the aqueous cleavage of the Si-H bond of SiH(CH3)2-H (a cluster model of hydrogen-rich SiC or SiCO) by water, 3 further explicit waters, in pure water, direct path with no adduct; B3LYP-D4/C-PCM (remark: this method missed its lab check); Gibbs energy change at 25 °C on going from the structure at the foot of the ωB97M-V barrier to the one at its top 163.2 kJ mol⁻¹
the aqueous oxidation of the Si-H bond of SiH3-H by H2SO5, 3 further explicit waters, etchant at 1 mol/L, its parts already together, one-step oxidation; B3LYP-D4/C-PCM (remark: this method missed its lab check; B3LYP-D4 and ωB97M-V disagree, so the saddle may be misplaced); Gibbs energy change at 25 °C on going from the structure at the foot of the ωB97M-V barrier to the one at its top 112.4 kJ mol⁻¹
cleavage of the Y–O bond by aqueous F⁻ in the Y(OH)F(H2O)-OY(OH)2(H2O) cluster model of Y2O3, 3 further explicit waters, etchant at 1 mol/L, a path on which the metal first binds the new group; B3LYP-D4/C-PCM (remark: this method missed its lab check; rough, as its top isn't a saddle; the metal has fewer neighbors than in many solids, so may react far more easily than its film; the metal may hold too few waters; ωB97M-V's barriers on metals are below measured ones; forms with a further bridge, which can be much lower, were left out); Gibbs energy change at 25 °C on going from the structure at the foot of the ωB97M-V barrier to the one at its top 32.5 kJ mol⁻¹
the aqueous cleavage of the Si-O bond of Si(OH)3-OB(OH)2 (a cluster model of borosilicate glass) by HF with HCl, 3 further explicit waters, etchant at 1 mol/L, its parts already together, associative path; B3LYP-D4/C-PCM (remark: this method missed its lab check); Gibbs energy change at 25 °C on going from the structure at the foot of the ωB97M-V barrier to the one at its top 53.4 kJ mol⁻¹